{"formula": "intermetallic Ni₄Cu₃", "sg": "R3", "xc": "GGA-PBEsol", "D(E) averaged from about 0.2 eV below to about 0.2 eV above E_F [states/eV per atom]": 1.127, "spin polarization P close to the Fermi level [%]": -51.06, "polycrystalline shear modulus in the Voigt-Reuss-Hill approximation [GPa]": 82.95, "VRH Young's modulus [GPa]": 219.1, "C11 [GPa]": 343.0, "C12 [GPa]": 147.1}
{"formula": "InAl2PAs2", "sg": "Immm", "xc": "GGA-PBEsol", "D(E) averaged from about 0.2 eV below to about 0.2 eV above E_F [states/eV per atom]": 0.372, "polycrystalline shear modulus in the Voigt-Reuss-Hill approximation [GPa]": 41.63, "VRH Young's modulus [GPa]": 107.9, "VRH Poisson's ratio": 0.296, "polycrystalline P-wave velocity [km/s]": 5.283, "speed of sound (shear waves, polycrystal) [km/s]": 2.843}
{"formula": "Zr₃N₂ (zirconium nitride)", "sg": "R3̄m", "case": "[11̄00] axis strained uniaxially by -1.2%", "xc": "LDA", "D(E) averaged from about 0.2 eV below to about 0.2 eV above E_F [states/eV per atom]": 0.502}
{"formula": "BaZnSi₃ (barium zinc silicide)", "sg": "I4̄m2", "case": "using the BaZnAl₃ cell parameters", "xc": "LDA", "D(E) averaged from about 0.2 eV below to about 0.2 eV above E_F [states/eV per atom]": 0.383}
{"formula": "elemental rhodium", "sg": "P6₃/mmc", "case": "(0001) plane strained biaxially by +1%", "xc": "vdW-DF2", "D(E) averaged from about 0.2 eV below to about 0.2 eV above E_F [states/eV per atom]": 1.925, "⟨v_F⟩ [10⁵ m/s]": 3.347, "E_strain [meV atom⁻¹]": 3.392, "average in-plane stress (tensile positive) [GPa]": 3.564}
{"formula": "ScIn2Al", "sg": "P4/mmm", "xc": "GGA-PBEsol", "D(E) averaged from about 0.2 eV below to about 0.2 eV above E_F [states/eV per atom]": 0.458, "polycrystalline shear modulus in the Voigt-Reuss-Hill approximation [GPa]": 38.29, "VRH Young's modulus [GPa]": 97.80, "C11 [GPa]": 127.5, "C12 [GPa]": 44.01, "C13 [GPa]": 47.93}
{"formula": "intermetallic Nb₅Cr", "sg": "Cmmm", "case": "at 20 GPa", "xc": "MS-PBEl", "D(E) averaged from about 0.2 eV below to about 0.2 eV above E_F [states/eV per atom]": 1.111}
{"formula": "hcp Al", "sg": "P63/mmc", "case": "+0.8% uniaxial strain along [0001]", "xc": "r²SCAN", "D(E) averaged from about 0.2 eV below to about 0.2 eV above E_F [states/eV per atom]": 0.386, "⟨v_F⟩ [10⁵ m/s]": 15.38, "E_strain [meV atom⁻¹]": 0.947, "uniaxial stress σ (positive in tension) [GPa]": 1.676}
{"formula": "Si₃Al₅", "sg": "Cmmm", "case": "using the Ga₃Al₅ cell parameters", "xc": "HISS+SOC", "remark": "doubtful: it relaxed to a cell whose proportions differ from the given one's by over 8%", "D(E) averaged from about 0.2 eV below to about 0.2 eV above E_F [states/eV per atom]": 0.365}
{"formula": "intermetallic HfAl₅", "sg": "Cmmm", "case": "[001] axis strained uniaxially by +1%", "xc": "HSE", "D(E) averaged from about 0.2 eV below to about 0.2 eV above E_F [states/eV per atom]": 0.444, "E_strain [meV atom⁻¹]": 0.749, "uniaxial stress σ (positive in tension) [GPa]": 1.099}
{"formula": "PtCoO₂ delafossite", "case": "at 5 GPa", "xc": "GGA-PBEsol", "D(E) averaged from about 0.2 eV below to about 0.2 eV above E_F [states/eV per atom]": 0.161, "⟨v_F⟩ [10⁵ m/s]": 6.483}
{"formula": "CaLaPt2As2", "sg": "P-3m1", "xc": "r2SCAN+rVV10", "D(E) averaged from about 0.2 eV below to about 0.2 eV above E_F [states/eV per atom]": 0.284}
{"formula": "intermetallic NbNi₂Ga", "sg": "Fm3̄m", "case": "using the VNi₂Ga cell parameters", "xc": "r2SCAN+SOC", "D(E) averaged from about 0.2 eV below to about 0.2 eV above E_F [states/eV per atom]": 0.506, "largest atomic spin magnetic moment [μ_B]": 0.003}
{"formula": "ordered Sn₀.₁₂₅Ge₀.₆₂₅Si₀.₂₅", "sg": "R3m", "xc": "GGA-PBEsol", "D(E) averaged from about 0.2 eV below to about 0.2 eV above E_F [states/eV per atom]": 0.029}
{"formula": "intermetallic MgAuZn₂", "sg": "I4/mmm", "xc": "LDA", "D(E) averaged from about 0.2 eV below to about 0.2 eV above E_F [states/eV per atom]": 0.184, "⟨v_F⟩ [10⁵ m/s]": 11.27}
{"formula": "YZrSnC (yttrium zirconium tin carbide)", "sg": "P6̄m2", "xc": "r2SCAN+SOC", "D(E) averaged from about 0.2 eV below to about 0.2 eV above E_F [states/eV per atom]": 0.293}
{"formula": "Pt2AgGa", "sg": "I4/mmm", "xc": "WC", "D(E) averaged from about 0.2 eV below to about 0.2 eV above E_F [states/eV per atom]": 0.260, "⟨v_F⟩ [10⁵ m/s]": 9.915}
{"formula": "WMo2VC4", "sg": "Pmm2", "xc": "LAK", "D(E) averaged from about 0.2 eV below to about 0.2 eV above E_F [states/eV per atom]": 0.423}
{"formula": "intermetallic WMoRuCu", "sg": "Pmm2", "xc": "SG4", "D(E) averaged from about 0.2 eV below to about 0.2 eV above E_F [states/eV per atom]": 0.757, "⟨v_F⟩ [10⁵ m/s]": 3.838, "direction-averaged Drude plasma frequency [eV]": 5.165, "orientationally averaged ρλ figure of merit [10⁻¹⁶ Ω m²]": 8.742}
{"formula": "GeSiC", "sg": "P3m1", "case": "-3% uniaxial strain along [0001], other dimensions held", "xc": "r2SCAN+SOC", "D(E) averaged from about 0.2 eV below to about 0.2 eV above E_F [states/eV per atom]": 0.165, "E_strain [meV atom⁻¹]": 13.60, "uniaxial stress σ (positive in tension) [GPa]": -10.38}
{"formula": "tantalum(II) oxide", "sg": "P4/nmm", "case": "using the VO cell parameters", "xc": "r²SCAN", "D(E) averaged from about 0.2 eV below to about 0.2 eV above E_F [states/eV per atom]": 0.343, "⟨v_F⟩ [10⁵ m/s]": 7.188}
{"formula": "ZnAl3", "sg": "P-6m2", "xc": "GGA-PBEsol", "D(E) averaged from about 0.2 eV below to about 0.2 eV above E_F [states/eV per atom]": 0.418, "⟨v_F⟩ [10⁵ m/s]": 10.53, "polycrystalline shear modulus in the Voigt-Reuss-Hill approximation [GPa]": 20.29, "VRH Young's modulus [GPa]": 56.10, "C11 [GPa]": 123.1, "C12 [GPa]": 65.24}
{"formula": "TaW₂CN₂", "sg": "Cm", "xc": "r²SCAN", "D(E) averaged from about 0.2 eV below to about 0.2 eV above E_F [states/eV per atom]": 0.304, "direction-averaged Drude plasma frequency [eV]": 4.520, "orientationally averaged ρλ figure of merit [10⁻¹⁶ Ω m²]": 12.64}
{"formula": "intermetallic La₂NiGa", "sg": "P4/mmm", "xc": "LDA", "D(E) averaged from about 0.2 eV below to about 0.2 eV above E_F [states/eV per atom]": 0.781, "⟨v_F⟩ [10⁵ m/s]": 3.647}